Simulation summary

S on O's site next to interstitial N in monoclinic HfO2 (P21/c) was studied in r2SCAN meta-GGA (remark: S_O–N_i(+6) may not be converged; S_O–N_i can rearrange into a lower defect; a level of S_O–N_i may be missing), where its metastable (7+/6+) CTL above the VBM equals -0.39 eV.